RPBE predicts that Fe diffusion along the Σ5 (210)[001] symmetric tilt grain boundary in fcc Cu (remark: the same calculation in r2SCAN missed its lab check) has a ΔE for moving the solute from its most stable bulk Cu site to the segregation site (negative = downhill) of -0.02 eV.

harmonic transition-state theory on optB88-vdW//rev-vdW-DF2 predicts that CH<sub>3</sub>O* → HCHO* + H* on Si-terminated HfSi(210) (b < c < a) (remark: the same calculation in rev-vdW-DF2 missed its lab check on barriers) has a log10 of the forward rate constant in s⁻¹ at 200 °C of -2.4, a log10 of the forward rate constant in s⁻¹ at 300 °C of 0.0, a log10 of the forward rate constant in s⁻¹ at 400 °C of 1.8 and a log10 of the reverse rate constant in s⁻¹ at 300 °C, per site at unit coverages of 6.2.

DFT (PBEsol) predicts that the band of the antisymmetric deformation of CH3 bonded to O (6 modes per cell) at the reacting site after the step O-H* + Hf(OMe)4 → O-Hf(OMe)3* + MeOH on hydroxylated m-HfO<sub>2</sub>(-111) with 2.3 terminal and 2.3 bridging OH groups per nm² (in-plane cell area of 1.3 nm²) (remark: not checked against measurements; the product may have lower forms) has an infrared intensity I<sub>⊥</sub> (per cell, field perpendicular to the surface plane) of 4.4 km/mol.

scalar-relativistic r2SCAN predicts that a neutral Sc atom interacting with a neutral Co atom in vacuum (state: lowest found, energy reference: free atoms) (remark: not checked against measurements) has an interaction energy at a separation of 0.5 Å of 1045.8 eV, an interaction energy at a separation of 0.6 Å of 534.9 eV and an interaction energy at a separation of 0.7 Å of 283.4 eV.

r2SCAN+rVV10 gives the etch step (*O)SiF3 + FNO(g) → *ONO + SiF4(g) (FNO breaking the last Si-O back bond; once the site has reacted with 2 HF) on a-SiO<sub>2</sub> (4.1 OH/nm²) (Si center with bond distances of 1.56, 1.57 and 1.57 Å to F and 1.60 Å to O before reaction, 1.60 Å bond cleaved, 1.45 nm² simulation cell) (remark: one patch of a glass that a learned potential made; one site of one small amorphous model; the surface is metastable, as it has a lower form) a vacuum-referenced highest occupied eigenvalue of the slab prior to the step of -8.19 eV, a pre-reaction lowest unoccupied energy level of the slab with respect to vacuum of -1.76 eV, a vacuum-aligned highest occupied level of the product slab, free of gaseous products of -7.75 eV and a vacuum-aligned lowest unoccupied level of the product slab, free of gaseous products of -4.23 eV.

optB88-vdW//rev-vdW-DF2 gives the reaction Mo(C6H6)2(g) + Si2Cl6(g) + 3 H2(g) → MoSi2(s) + 2 C6H6(g) + 6 HCl(g) (remark: this method missed its lab check, putting depositions too far uphill) an electronic energy change of the reaction, ΔE of 1.94 eV, a ΔG<sub>rxn</sub> (200 °C, each gas at 1 bar) of -0.24 eV, a ΔG<sub>rxn</sub> (300 °C, each gas at 1 bar) of -0.69 eV and a ΔG<sub>rxn</sub> (400 °C, each gas at 1 bar) of -1.13 eV.

HSE06 on r2SCAN geometries predicts that an In atom (neighbours O at 2.10, 2.12, 2.15, 2.23, 2.30 and 2.32 Å; nearest metal In at 2.96 Å; 5.15 Å from the defect) at an O vacancy (charge +1; the missing O was bonded to 1 In, 1 Ga and 2 Zn; nearest metals Ga at 1.9 Å, Zn at 2.2 Å, Zn at 2.3 Å, In at 2.4 Å and Zn at 3.3 Å) in a-InGaZnO<sub>4</sub> (remark: not checked against measurements; a learned potential made the glass; it may ionize in a larger cell; this method's Ga and In couplings were 30 to 70% too small in two measured radicals; the isotropic part lacks core polarization; this form is never the stable one in HSE06) has an A<sub>iso</sub>(¹¹⁵In) of 110 MHz, a principal ¹¹⁵In hyperfine coupling constant of least magnitude of 108 MHz, an intermediate-magnitude principal value of the ¹¹⁵In hyperfine tensor of 108 MHz and a largest-magnitude principal value of the ¹¹⁵In hyperfine tensor of 115 MHz.

r2SCAN+rVV10 gives polar orthorhombic (Pca21) HfO2 with Y on 12.5% of the cation sites and Nb on 12.5% of the cation sites (stress-free, one quasi-random Hf24Y4Nb4O64 cell) a mean net Bader charge of Y of 2.25 e, a mean net Bader charge of Hf of 2.73 e, a mean net Bader charge of Nb of 2.88 e and a mean net Bader charge of O of -1.34 e.

rev-vdW-DF2 predicts that SiN(CH<sub>3</sub>)<sub>2</sub> surface species on a Mo<sub>5</sub>Si<sub>3</sub>(110) slab with silicon termination has a closest Si(ads)–Mo(surf) contact of 2.42 Å, a shortest bond between an Si atom of the adsorbate and an Si atom of the surface of 2.78 Å, a C–N bond distance in the adsorbate of 1.46 Å and a N–Si bond distance in the adsorbate of 1.71 Å.

r2SCAN+rVV10 gives bis(ethylcyclopentadienyl)ruthenium adsorbed on a full inhibitor layer of bis(dimethylamino)dimethylsilane (bound by SiMe2(NMe2)2 + H* → SiC4H12N* + C2H7N; 1.8 per nm²), less one molecule per cell, on a-Al<sub>2</sub>O<sub>3</sub> (7.2 OH/nm²) (A = 1.11 nm² per cell) (remark: one patch of a glass that a learned potential made; the slab has a lower form) a minimum interatomic distance between Ru of the adsorbed molecule and H of the substrate surface of 2.62 Å, an elevation of the precursor's Ru above the highest non-hydrogen atom of the undisturbed layer of 0.0 Å and a Q<sub>Bader</sub>(adsorbate) of 0.03 e.

r2SCAN+rVV10 predicts that an unsupported 8-cation-layer (011) slab cleaved from ferroelectric o-ZrO<sub>2</sub> (Pca21) (polar axis along c, 4 H<sub>2</sub>O adsorbed on each surface per 38 Å² cell) (remark: not checked against measurements) has a separation of cation layers 7 and 8 (layer 1 at the face with positive polarization charge) of 1.797 Å.

r2SCAN meta-GGA predicts that an ordered alloy with S substituting for 1 of 8 P atoms in InP [F-43m, #216] (F-43m In<sub>8</sub>P<sub>7</sub>S cell, zero net charge, (111)[11-2] shear deformation with all other strains free to relax) has a relative volume change at 21% shear strain of -2.6 %, a relative volume change at 24.5% shear strain of -3.3 %, a relative volume change at 28% shear strain of -4.1 %, a relative volume change at 31.5% shear strain of -5.0 %, a relative volume change at 35% shear strain of -5.9 % and a relative volume change at 38.5% shear strain of -7.0 %.

r2SCAN+rVV10 gives single Al atom on free-standing monolayer 1H-MoSe<sub>2</sub> with a V_MoSe3 vacancy complex (one Mo and three neighbouring Se, cut from the upper face) (relaxed adsorption geometry, approach from above, periodic sheet of 77 atoms) a highest occupied molecular orbital (HOMO) energy with respect to the vacuum on the atom's side of the sheet of -5.25 eV and an absolute LUMO level on the vacuum scale, atom side of -4.86 eV.

optB88-vdW//rev-vdW-DF2 predicts that the reaction Ru(Me-amd)2(CO)* → Ru(Me-amd)(CO)* + Me-amd* on Ru(0001) (Me-amd: N,N'-dimethylacetamidinate) (remark: the same calculation in rev-vdW-DF2 missed its lab check) has a transition-state energy relative to the adsorbed reactant of 0.40 eV.

harmonic transition-state theory on r2SCAN+rVV10//rev-vdW-DF2 gives the reaction Ir(Me-amd)(CO)2* → Ir(Me-amd)(CO)* + CO* on Al/Ir-terminated IrAl(110) (Me-amd: N,N'-dimethylacetamidinate) (remark: the same calculation in rev-vdW-DF2 missed its lab check on barriers) a log10 of the forward rate constant in s⁻¹ at 200 °C of 10.2, a log10 of the forward rate constant in s⁻¹ at 300 °C of 10.9, a log10 of the forward rate constant in s⁻¹ at 400 °C of 11.3, a log10 of the reverse rate constant in s⁻¹ at 300 °C, per site at unit coverages of 2.1 and a log10 of the reaction probability per incident gas molecule at 300 °C of 0.0.

scalar-relativistic LDA gives a neutral H atom interacting with a neutral Li atom in vacuum (state: lowest found, energy reference: free atoms) (remark: not checked against measurements) an interaction energy at a separation of 0.05 Å of 692.8 eV, an interaction energy at a separation of 0.07 Å of 452.4 eV, an interaction energy at a separation of 0.1 Å of 277.7 eV, an interaction energy at a separation of 0.125 Å of 200.1 eV, an interaction energy at a separation of 0.15 Å of 151.1 eV and an interaction energy at a separation of 0.2 Å of 94.79 eV.